First-principles data

Formula  System  Method  Remark  Result
cubic rocksalt (B1) GaN with 25% ytterbium substitution on the cation sublattice  stress-free, one quasi-random Ga36Yb12N48 cell  r²SCAN  the same calculation in r2SCAN+rVV10 missed its lab check  energy above the wurtzite phase 567.8 meV per formula unit
amorphous In-Ga-Zn-O (In:Ga:Zn = 1:3:2)  In atom (bonded to 5 O at 2.07 to 2.23 Å), defect-free, quenched sample 7  HSE06 on r2SCAN geometries  such values missed their lab check, which had only other elements; a learned potential made the glass  quadrupole coupling constant C_Q of ¹¹⁵In -237 MHz
monoclinic HfO2(-111) with hydroxyl coverages of 2.3 OH/nm² (terminal) and 2.3 OH/nm² (bridging)  reaction O-H* + Hf(NMe2)4 → O-Hf(NMe2)3* + HNMe2 (first ligand exchange), 1.31 nm² cell  r2SCAN+rVV10  -  TS distance between the H and N atoms that become bonded 1.40 Å; TS distance between the Hf and O atoms that become bonded 2.12 Å; transition-state interatomic distance of the O–H bond broken in the reaction 1.15 Å; transition-state interatomic distance of the Hf–N bond broken in the reaction 2.29 Å; lower bound on the imaginary mode frequency at the first-order saddle point 516 cm⁻¹
an O vacancy holding one H in amorphous InGaZnO4 (cooled at 270 K/ps)  mean over sites  HSE  a learned potential made the glass; not checked against measurements  energy change per H on filling the vacancy from H2 gas (negative if energy is released), charge state 0 when empty and +1 when filled, EF = EC -0.39 eV; energy change per H on filling the vacancy from H2 gas (negative if energy is released), charge state +2 when empty and +1 when filled, EF = EC -0.60 eV
amorphous oxide of In and Ga in the atomic ratio 1:1  In atom (bonded to 5 O; 2.45 Å from the defect) at an O vacancy holding one H (charge +1; as H on metal; the missing O was bonded to 3 In; nearest metals In at 2.0 Å, In at 2.1 Å, In at 2.5 Å, Ga at 3.2 Å and In at 3.5 Å)  r²SCAN  such values missed their lab check, which had only other elements; a learned potential made the glass  quadrupole coupling constant C_Q of ¹¹⁵In -303 MHz; EFG asymmetry parameter η 0.57
HF on wurtzite-type ZnO(10-10) bearing 3.0 singly coordinated OH, 3.0 bridging OH and 3.0 molecular H2O per nm²  coverage 0.75 per nm², intact  HSE06-D3//r2SCAN+rVV10  not checked against measurements; at best metastable, as a reacted form is lower in r2SCAN+rVV10  adsorption energy (negative if bound) -0.80 eV
clean Si(100)-p(2×2) buckled-dimer surface after addition of 5.1 HF per nm²  recoil ejection of F from the surface, kick along the outward normal to the F atom, which has 1 F-Si bond to the surface and is outermost, 1.18 nm² cell at 0 K  r²SCAN  -  d(F–Si) for the bond to the surface before the kick 1.59 Å; Bader partial charge on the recoil fluorine atom before it is kicked -0.84 e
gas-phase dissociative electron attachment e⁻ + SiMe(OMe)3 → Si(OMe)3⁻ + CH3  -  PBE0-D3(BJ)//ωB97X-D3(BJ)  not checked against measurements  thermodynamic threshold energy at 0 K 2.69 eV
c(4×4)β reconstruction of clean GaAs(001)  reaction As4(g) → As4* (adsorption of a growth species), 1.28 nm² cell  ωB97M-V//r2SCAN+rVV10  not checked against measurements  ΔE_ads (negative when energetically favorable) -0.66 eV
3-cation-layer free-standing (0001) slab of hexagonal wurtzite GaN (P63mc)  bare, faces named by its polarization as cut  r2SCAN+rVV10  not checked against measurements; the film left that phase as it relaxed, and what it became depends on the search; the k-mesh can miss a band edge  ionisation energy of the positively polarised face 5.60 eV; IP (P⁻ surface) 5.59 eV; electron affinity (positive polarization face) 2.78 eV; EA of the negatively polarized surface 2.78 eV; computed band gap Eg (counting any surface states) 2.81 eV
single Cu adatom at a densely packed step edge of W(110)  -  r2SCAN+rVV10  the slab's magnetism may be an artefact  nearest-neighbour distance to W at the foot of the step 2.46 Å; adatom Bader charge at the step's foot -0.26 e; size of the Hirshfeld local spin moment at the step foot 0.00 μB
the gas-phase reaction SnH2(NH2Me) → SnH2 + MeNH2  -  ωB97M(2)//PBE0-D3(BJ)  not checked against measurements  DH_298 (bond dissociation enthalpy) 98.1 kJ/mol